Simulation summary

tetragonal germanium dioxide, H–N defect pair ($\mathrm{H_{i}}$–$\mathrm{N_{O}}$), charge +1, spin 1/2, about Cs symmetry, nucleus: Ge with 5 O at 1.82 to 2.05 Å and 1 N at 1.90 Å, 1.9 Å from the atom with the most spin, mean of 2 alike by DD-PBE0 on HSE06 geometries → ⁷³Ge NQCC (eQV_zz/h) 40.6 MHz, site spin magnetisation (Voronoi-cell integration) -0.007 electrons